First-principles data

formula; system; method; remark; E(strained) − E(stress-free) [meV per formula unit]; mean in-plane stress σ_∥ (tension positive) [GPa]
(Al + Ta)-doped rutile TiO₂ (8-f.u. cell, Ti sites substituted with 1 Al and 1 Ta); most stable configuration found, (110)-oriented film, -2% in-plane biaxial strain, Cm symmetry; r²SCAN+rVV10; "not checked against measurements; for one orientation of the dopants"; 48.0; -12.7
TiO₂ in its anatase form; (001) film, +3% epitaxial strain, P41212 structure; DFT (LDA); not checked against measurements; 57.9; 9.3
perovskite BaZrO3; (001) film at -2% biaxial strain, space group I4/mcm; r²SCAN+rVV10; not checked against measurements; 57.3; -6.4
perovskite SrTiO3 with 1 Zr for Ti in 4 formula units; (001) film at -1% biaxial strain, space group P1; DFT-PBEsol; "not checked against measurements; for one orientation of the dopants; its symmetry isn't settled"; 1.8; -0.9